We ran r2SCAN+rVV10//rev-vdW-DF2 on solid Ga(hfa)3 (molecular crystal, sp. gr. P21/c, Z(primitive) = 4, assumed isotypic with the Cr analogue) (remark: the same calculation in rev-vdW-DF2 missed its lab check on differences between like compounds; melting and decomposition are ignored; a very soft mode may overstate the entropy and pressure) and found that its log₁₀[p_vap(100 °C)/Pa] is 0.2.